Computed values

LaScC [Pmmn], Ba substituting for La, 1 in 12 by DFT (r2SCAN) → lattice constant a 3.577 Å, lattice constant b 4.623 Å, lattice constant c 8.604 Å, mean distance from the doped site to its 2 nearest neighbours 2.953 Å, change in volume per atom 1.647 %
SnAg₂Se₃ [Fdd2] by DFT-PBEsol → lattice constant a 8.490 Å, lattice constant b 25.67 Å, lattice constant c 11.81 Å
half-Heusler RhTiSb [F4̄3m], zirconium-on-titanium substitution, 1 of 8 replaced by DFT (r2SCAN) → lattice constant a 6.131 Å, mean distance from the doped site to its 4 nearest neighbours 2.693 Å, change in volume per atom 1.281 %
CdZnO2 [Cmmm], Sb substituting for Cd, 1 in 8 by DFT (r2SCAN) → lattice constant a 7.885 Å, lattice constant b 8.708 Å, lattice constant c 3.376 Å, mean distance from the doped site to its 4 nearest neighbours 2.272 Å, change in volume per atom -0.389 %
scheelite WSrO₄ [I4₁/a], copper-on-tungsten substitution, 1 of 8 replaced by hybrid DFT (HSE06) → lattice constant a 5.460 Å, lattice constant c 12.07 Å, mean distance from the doped site to its 4 nearest neighbours 1.873 Å, change in volume per atom 1.122 %
Bi4Ta2O11 [P-1] by DFT-PBEsol → lattice constant a 6.574 Å, lattice constant b 7.655 Å, lattice constant c 9.889 Å
InAgIrMg [F4̄3m] by DFT (r2SCAN) → lattice constant a 6.481 Å
Cu₄HfY [P4/mmm], silver-on-copper substitution (10-fold site), 12.5% Ag doping by DFT (r2SCAN) → lattice constant a 3.390 Å, lattice constant c 8.660 Å, mean distance from the doped site to its 10 nearest neighbours 2.799 Å, change in volume per atom 3.148 %
SnGe2Si3N8 [Pm], In substituting for Ge (site 1 of 2), 1 in 4 by DFT (r2SCAN) → lattice constant a 7.968 Å, lattice constant b 3.070 Å, lattice constant c 8.001 Å, mean distance from the doped site to its 4 nearest neighbours 2.046 Å, change in volume per atom 3.213 %
ZnLiNaO₂ [P3m1], copper-on-zinc substitution, 1 of 9 replaced by DFT (r2SCAN) → lattice constant a 3.279 Å, lattice constant c 5.746 Å, mean distance from the doped site to its 4 nearest neighbours 1.995 Å, change in volume per atom 0.012 %
chalcopyrite CuBSe₂, germanium-on-copper substitution, 1 of 10 replaced by DFT (r2SCAN) → lattice constant a 5.397 Å, lattice constant c 9.484 Å, mean distance from the doped site to its 4 nearest neighbours 2.624 Å, change in volume per atom 2.176 %
ZnBeSe₂ [P4̄m2] by DFT (r2SCAN) → lattice constant a 3.812 Å, lattice constant c 5.468 Å
Zn₂HgSSe₂ [Pm] by DFT (r2SCAN) → lattice constant a 7.013 Å, lattice constant b 4.050 Å, lattice constant c 10.02 Å
Nb₂SrBa₃O₉ [P3̄m1], rhenium-on-niobium substitution, 16.7% Re doping by DFT (r2SCAN) (remark: doubtful: the cells may differ in a second way, such as a distortion that only some of them made, so their differences needn't come from the stated change) → lattice constant a 5.960 Å, lattice constant c 7.549 Å, mean distance from the doped site to its 3 nearest neighbours 1.900 Å, change in volume per atom -1.197 %
Zn₄PdPt₂ [I4/mmm] by DFT (r2SCAN) → lattice constant a 6.171 Å, lattice constant c 5.679 Å
HfTi3C3N [R3m], Zr substituting for Hf, 1 in 4 by DFT (r2SCAN) → lattice constant a 3.117 Å, lattice constant c 30.32 Å, mean distance from the doped site to its 6 nearest neighbours 2.252 Å, change in volume per atom 0.321 %
Cu2O [Pn-3m], In substituting for Cu, 1 in 32 by DFT (r2SCAN) → lattice constant a 4.284 Å, mean distance from the doped site to its 2 nearest neighbours 2.344 Å, change in volume per atom 2.499 %
rock-salt PbSe, platinum-on-lead substitution, 1 of 16 replaced by DFT (r2SCAN) → lattice constant a 6.128 Å, change in volume per atom -2.606 %
Ca5Cu2Cd [Fmmm], Na substituting for Ca (9-fold site), 1 in 20 by DFT (r2SCAN) → lattice constant a 11.11 Å, lattice constant b 11.18 Å, lattice constant c 14.71 Å, mean distance from the doped site to its 9 nearest neighbours 3.400 Å, change in volume per atom -0.426 %
SiO2 [I-42d], Fe substituting for Si, 12.5% Fe by DFT (r2SCAN) → lattice constant a 5.021 Å, lattice constant c 7.150 Å, mean distance from the doped site to its 4 nearest neighbours 1.763 Å, change in volume per atom 0.740 %
Al₂Zn₂MgCa [P3̄m1] by DFT (r2SCAN) → lattice constant a 4.397 Å, lattice constant c 7.104 Å
In₇CuLa₂ [P4mm] by DFT (r2SCAN) → lattice constant a 4.685 Å, lattice constant c 11.76 Å
Ru3Pt4NiAl4 [Cm] by DFT (r2SCAN) → lattice constant a 6.802 Å, lattice constant b 3.919 Å, lattice constant c 15.19 Å
In₅NAs₂Sb₂ [Cm] by DFT-PBEsol → lattice constant a 7.383 Å, lattice constant b 4.268 Å, lattice constant c 17.88 Å, density 5.841 g/cm³, mean distance to the nearest neighbour 2.543 Å, mean distance from As to its 4 nearest neighbours 2.627 Å